First-principles data

Formula, Symmetry, Case, Method, Result
L10 VIr, "P4/mmm, no. 123", "Mo_V, substituted fraction x = 1/16", HSE06, ΔE_sub 0.36 eV
Ni3Si (trinickel silicide), "I4/mmm, no. 139", "(100)-oriented surface, 3.5 Å thick film", HSE03, work function Φ 4.66 eV